First-principles data

Within DFT-r2SCAN, LaZnAsN [R3m] is found to have a N_5d(EF) of La in states/(eV·La atom) of 0.19, a N_4f(EF) of La in states/(eV·La atom) of 0.096, a N_3d(EF) of Zn in states/(eV·Zn atom) of 0.10, a N_4s(EF) of As in states/(eV·As atom) of 0.010, a N_4p(EF) of As in states/(eV·As atom) of 1.57 and a N_2p(EF) of N in states/(eV·N atom) of 1.06.
MgNi2IrB [P4/mmm] was studied in DFT-r2SCAN, where its N_3d(EF) of Ni in states/(eV·Ni atom) equals 0.16, its N_5d(EF) of Ir in states/(eV·Ir atom) equals 0.14 and its N_2p(EF) of B in states/(eV·B atom) equals 0.018.
Fe3(PO4)4 [P21/c] was studied in r2SCAN+U, where its N_3d(EF) of Fe in states/(eV·Fe atom) equals 0.12, its N_3p(EF) of P in states/(eV·P atom) equals 0.004 and its N_2p(EF) of O in states/(eV·O atom) equals 0.31.
CoPdCu [P4/nmm] was studied in DFT-r2SCAN, where its N_3d(EF) of Co in states/(eV·Co atom) equals 1.09, its N_4d(EF) of Pd in states/(eV·Pd atom) equals 0.48 and its N_3d(EF) of Cu in states/(eV·Cu atom) equals 0.13.